Calculated properties

With HSE06, we obtain for the Ti<sub>Hf</sub>-O<sub>i</sub> complex in hafnium dioxide (Pca2<sub>1</sub>) (charge +1, spin 1/2, about C1 symmetry, nucleus: O with 1 O at 1.31 Å, 1 Ti at 2.16 Å and 1 Hf at 2.22 Å, part of the defect and with the most spin) (remark: this charge is never the stable one; the electron may be partly the host's own) a smallest-magnitude principal value of the ¹⁷O hyperfine tensor of 43.0 MHz, an intermediate-magnitude principal value of the ¹⁷O hyperfine tensor of 48.0 MHz, a ¹⁷O HFC principal value A<sub>ii</sub> (greatest in magnitude) of -224 MHz and a core contribution to the ¹⁷O Fermi contact term of 75.8 MHz. With HSE06, we obtain for Ge on Al's site next to La on Al's site in α-Al2O3 (R-3c) (charge +2, spin 1/2, about C1 symmetry, nucleus: O with 3 Al at 1.87 to 1.94 Å, 1 O at 2.09 Å and 1 La at 2.21 Å, 2.09 Å from the atom with the most spin) a smallest-magnitude principal value of the ¹⁷O hyperfine tensor of -14.9 MHz, an intermediate-magnitude principal value of the ¹⁷O hyperfine tensor of -15.5 MHz, a ¹⁷O HFC principal value A<sub>ii</sub> (greatest in magnitude) of -198 MHz and a core contribution to the ¹⁷O Fermi contact term of 50.9 MHz. With HSE06, we obtain for a vacancy of Si in HfSiO4 (I41/amd) (charge +2, spin 2, about Cs symmetry, nucleus: O with 1 Si at 1.63 Å and 2 Hf at 2.13 to 2.32 Å, 2.2 Å from the atom with the most spin) (remark: a lower, rearranged state exists; the state is in doubt) a smallest-magnitude principal value of the ¹⁷O hyperfine tensor of -16.0 MHz, an intermediate-magnitude principal value of the ¹⁷O hyperfine tensor of -16.2 MHz, a ¹⁷O HFC principal value A<sub>ii</sub> (greatest in magnitude) of -29.0 MHz and a core contribution to the ¹⁷O Fermi contact term of 3.29 MHz.